Simulation summary

At the HSE06 level, Si$_5$Ge$_3$ [P$\bar{4}$3m] (at 0.5 GPa) shows a theoretical E$_g$^dir of 1.033 eV. According to GGA-PBEsol, Fe$_5$Co$_2$ intermetallic [Fmmm] (+2.4% biaxial strain in the (001) plane) has a spin polarization P close to the Fermi level of -24.58 %, a maximum local spin moment of 2.507 μB and an average in-plane normal stress (+ tensile, − compressive) of 7.585 GPa. At the PBE+D3(BJ) level, Cd$_2$SeTe [P3m1] shows a Hill shear modulus of 10.38 GPa, a Hill-averaged Young's modulus of 29.01 GPa, an elastic constant C$_{11}$ of 59.97 GPa, an elastic constant C$_{12}$ of 42.40 GPa and an elastic constant C$_{13}$ of 36.15 GPa. According to Stillinger-Weber (force field), HgZnSTe [R3m] (remark: without LO-TO splitting) has an ω$_{max}$(Γ) of 415 cm⁻¹.